DFT results

PBEsol gives a neutral Rh-on-Mg antisite (Rh_Mg) (next to 1 Ir, 4 Mg, 3 Rh and 3 Sn) in Sn2RhIrMg4 (No. 187) (32-atom cell) a density of states within about 0.4 eV of the Fermi level of 0.430 states/eV per atom.

HSE06 predicts that In6YLa (No. 187) has a density of states within about 0.4 eV of the Fermi level of 0.308 states/eV per atom.

SG4 gives a neutral vacant Pb site (Va_Pb) in Pb3NiY5 (No. 193) (36-atom cell) a density of states within about 0.4 eV of the Fermi level of 0.813 states/eV per atom.

MS0 gives InY4Se2S (No. 139) a density of states within about 0.4 eV of the Fermi level of 0.271 states/eV per atom and an energy of mixing from Y4InSe3 and Y4InS3 in the I4/mmm structure of 2.670 meV/atom.

rMS-RPBEl gives a neutral vacant Ni site (Va_Ni) (site 1 of 3) in Ni7Sc (No. 187) (24-atom cell) a density of states within about 0.4 eV of the Fermi level of 1.020 states/eV per atom, a spin polarisation near the Fermi level of -55.00 %, a net spin moment of the cell of 9.124 μB and a largest spin moment on one atom of 0.614 μB.

r2SCAN predicts that a neutral Al-on-Pt antisite (Al_Pt) (site 1 of 3) in Al3Pt4Ca2Si (No. 115) (30-atom cell) has a density of states within about 0.4 eV of the Fermi level of 0.442 states/eV per atom.

r2SCAN predicts that FeMn5 (No. 187) has a density of states within about 0.4 eV of the Fermi level of 0.990 states/eV per atom.

HSE12s predicts that Ni substituting for Cu in Y2AuCuSi2 (P-6m2) (1 in 4) has a density of states within about 0.4 eV of the Fermi level of 0.236 states/eV per atom.

BEEF-vdW predicts that a neutral Y interstitial in Y2Pt3CuGa4 (P-4m2) (30-atom cell) has a density of states within about 0.4 eV of the Fermi level of 0.481 states/eV per atom.

r2SCAN predicts that LaMg6Ca (No. 187) has a density of states within about 0.4 eV of the Fermi level of 0.700 states/eV per atom.

r2SCAN predicts that a neutral vacant Rh site (Va_Rh) in B2 RhMn (32-atom cell) has a density of states within about 0.4 eV of the Fermi level of 0.776 states/eV per atom, a spin polarisation near the Fermi level of 55.60 %, a net spin moment of the cell of 65.78 μB and a largest spin moment on one atom of 3.698 μB.

PBEsol gives Pt3SrBa3 (No. 148) a density of states within about 0.4 eV of the Fermi level of 0.488 states/eV per atom.

mBEEF predicts that Ru replacing Co (Ru_Co) in Co2Pu (No. 227) (25% Ru) (remark: doubtful) has a density of states within about 0.4 eV of the Fermi level of 1.906 states/eV per atom, a spin polarisation near the Fermi level of 76.80 %, a net spin moment of the cell of 6.1 μB and a largest spin moment on one atom of 5.416 μB.

r2SCAN gives NiAs-type SnPt a density of states within about 0.4 eV of the Fermi level of 0.334 states/eV per atom.

SCAN+rVV10 predicts that Al replacing Si (Al_Si) (site 4 of 5) in GeSi5C6 (No. 8) (4% Al) has a density of states within about 0.4 eV of the Fermi level of 0.066 states/eV per atom.

r2SCAN-L gives Al6CuPt3 (No. 156) a density of states within about 0.4 eV of the Fermi level of 0.184 states/eV per atom.

r2SCAN predicts that Pd3Pb2Se2 (R-3m) has a density of states within about 0.4 eV of the Fermi level of 0.345 states/eV per atom.

GAM predicts that Co replacing Pd (Co_Pd) in CuPdHf (No. 129) (1 in 8) has a density of states within about 0.4 eV of the Fermi level of 0.485 states/eV per atom.

LDA predicts that a neutral Se-on-Sn antisite in Ag2CuSnSe4 (I-42m) (32-atom cell) has a density of states within about 0.4 eV of the Fermi level of 0.489 states/eV per atom.

MS-B86bl predicts that Sn3PdBa2 (No. 69) has a density of states within about 0.4 eV of the Fermi level of 0.541 states/eV per atom.

LDA gives Y replacing Zr (Y_Zr) in ZrHf3S7Te (No. 156) (1 in 4) a density of states within about 0.4 eV of the Fermi level of 0.121 states/eV per atom.

HSE06 gives Sn replacing Ge (Sn_Ge) in Y5Ge3C (No. 193) (16.7% Sn) a density of states within about 0.4 eV of the Fermi level of 0.319 states/eV per atom.

OFR2 predicts that O substituting for N in La2NiN2 (I4/mmm) (1 in 10) (remark: doubtful: the average over energy may be far from the value at the Fermi level itself, and can even change the other way) has a density of states within about 0.4 eV of the Fermi level of 0.284 states/eV per atom.

r2SCAN+D3(BJ) gives S replacing O (S_O) in Nb2O2F3 (No. 15) (1 in 8) a density of states within about 0.4 eV of the Fermi level of 0.297 states/eV per atom.

vdW-DF2 predicts that Au6Ag15Zn11Ni (Cm) has a density of states within about 0.4 eV of the Fermi level of 0.293 states/eV per atom.

r2SCAN+SOC gives a neutral vacant Ge site (Va_Ge) (4-fold site) in Rh4HfLa2Ge3 (No. 115) (30-atom cell) a density of states within about 0.4 eV of the Fermi level of 0.519 states/eV per atom.

optB88-vdW gives Mo6VTa9 (No. 8) (far pair) a density of states within about 0.4 eV of the Fermi level of 0.906 states/eV per atom.

r2SCAN gives a neutral Al-on-Mg antisite (14-fold site) in Mg4La5Al (P4/mmm) (40-atom cell) a density of states within about 0.4 eV of the Fermi level of 0.913 states/eV per atom.

MS-B86bl predicts that L12 Ru3Nb has a density of states within about 0.4 eV of the Fermi level of 1.084 states/eV per atom.

HSE06 gives Zn replacing Co (Zn_Co) in ε-Co3N (1 in 18) (remark: doubtful: the cell isn't fully relaxed) a density of states within about 0.4 eV of the Fermi level of 0.084 states/eV per atom, a spin polarisation near the Fermi level of -3.74 %, a net spin moment of the cell of 35 μB and a largest spin moment on one atom of 2.296 μB.

HSE06 gives a neutral B interstitial defect (B_i) in Ni4Mg3P4 (No. 12) (33-atom cell) a density of states within about 0.4 eV of the Fermi level of 0.265 states/eV per atom.

HSE06 gives Al substituting for Sn (site 1 of 3) in Sn3Ge5 (Pmm2) (1 in 12) a density of states within about 0.4 eV of the Fermi level of 0.122 states/eV per atom.